## LaFeGe3 [I4mm]
DFT (r2SCAN) results
energy of formation: -0.45 eV/atom

## spinel Rh2CdO4
DFT (r2SCAN) results
density: 7.46 g/cm³
energy above competing phases: -52 meV/atom
cohesive energy: 4.38 eV/atom

## alpha-RbN3
G₀W₀@r2SCAN (with r2SCAN's spin-orbit coupling added) results
computed least direct gap by G0W0 with spin-orbit coupling: 7.86 eV
computed excess of the least direct gap over the band gap by G0W0 with spin-orbit coupling: 0.12 eV

## Sr3BN2I3 [#11], temperature: 300
Boltzmann equation in PET-MAD, on a structure that the potential relaxed and DFT didn't results
share of the lattice thermal conductivity that is tunnelling between modes at 300 K by the Boltzmann equation in a learned potential: 7 %
share of the heat-carrying phonons' scattering that is by four-phonon collisions at 300 K by the Boltzmann equation in a learned potential: 10 %
free path beyond which half of the heat is carried at 300 K by the Boltzmann equation in a learned potential: 16.9 nm

## Li6NiCo2O6F3 [C2/m]
derived from harmonic phonons (r2SCAN+U, with PBEsol+U's Born charges) results
harmonic heat capacity per volume at 298 K by r2SCAN+U: 3.84 MJ/(m³·K)

## antifluorite K2Te
r2SCAN+rVV10 results
energy of formation: -1.21 eV/atom

## Lu3Si5 [#189]
r2SCAN, from the optical spectrum results
plasma energy of the free electrons: 3.77 eV

## Sc7P3 [#186]
DFT (r2SCAN) results
energy of formation: -1.06 eV/atom

## Ba4MgCd3 [Im-3m]
DFT (PBEsol) results
logarithmic mean energy of the phonons that couple: 6.9 meV
London penetration depth without defects: 57 nm
coherence length without defects: 2613 nm
product of λ and the phonons' mean square energy: 32 meV²

## Ta5Se2 [#139]
vdW-DF3-opt2 results
volume: 18.7 Å³/atom

## In3CsTe5 [#8]
DFT (PBE) results
density: 4.88 g/cm³
energy above competing phases: 19 meV/atom
cohesive energy: 2.68 eV/atom

## Pd2BrCl3 [#1]
r2SCAN+rVV10 results
energy of formation: -0.63 eV/atom

## BaLiI3 [#63], temperature: 300
PET-OMat, anharmonic (SCPH), static frequency at 300 K (on a structure that the potential relaxed and DFT didn't) results
static frequency of the lowest optical mode at Γ at 300 K by SCPH in a learned potential: -33 cm⁻¹

## AlGaI2Br2 [#42]
the Bethe-Salpeter equation (on r2SCAN's bands) results
binding energy of the lowest singlet exciton by the Bethe-Salpeter equation: 0.725 eV
height of the first bright exciton above the lowest singlet: 0.000 meV
total oscillator strength of the first bright exciton: 3.98 per nm³
best-polarised oscillator strength of the first bright exciton: 11.9 per nm³
height of the lowest singlet exciton above the lowest triplet: 582.2 meV

## SrHI [#129]
r2SCAN+rVV10 results
density: 4.61 g/cm³
energy above competing phases: -45 meV/atom
cohesive energy: 3.30 eV/atom
experiment: density 4.43 g/cm³ (PbClF type, 298 K)

## Cd6Ti6TeO20 [P1]
hybrid DFT (HSE06) results
computed band gap: 3.69 eV